Simulation summary

* Si₃N₂O₃ (space group Cmcm): PBEsol enthalpy of formation -1.89 eV/atom
* CuNiGe₃O₈ (space group Cm): r2SCAN lowest zone-center optical phonon frequency (negative if imaginary) 158.2 cm^-1
* KLi₂As (space group R3m): PET-OMat-S+D3(BJ) (machine-learned potential) c44 2.17 GPa, polycrystalline Poisson's ratio ν (Hill average) 0.259
* TiCrSi3C5 (space group P3m1): HSEsol compression modulus 212 GPa